With DFT-PBEsol, we obtain for ordered AlP0.5Sb0.5 (space group No. 123) an electronic DOS in a window of about ±0.2 eV centered on the Fermi energy of 0.503 states/eV per atom, an average Fermi velocity of 6.023 10⁵ m/s, a G_VRH of 21.97 GPa, a Young's modulus (Voigt–Reuss–Hill average) of 60.52 GPa, an elastic constant C11 of 108.3 GPa and an elastic constant C12 of 93.80 GPa. Calculations on Au3 In1 (space group No. 225) with DFT (LDA) yield an electronic DOS in a window of about ±0.2 eV centered on the Fermi energy of 0.296 states/eV per atom and an average Fermi velocity of 13.01 10⁵ m/s. Calculations on Au3Ag3Bi2 (space group Pmm2) with DFT-PBEsol yield an electronic DOS in a window of about ±0.2 eV centered on the Fermi energy of 0.351 states/eV per atom. Calculations on a sheet of PbGeS2Se2 (+0.8% biaxial strain in its plane) with DFT-PBE yield an electronic DOS in a window of about ±0.2 eV centered on the Fermi energy of 0.254 states/eV per atom, a strain energy of 1.115 meV per atom and an average in-plane stress (tensile positive) of 0.614 N/m.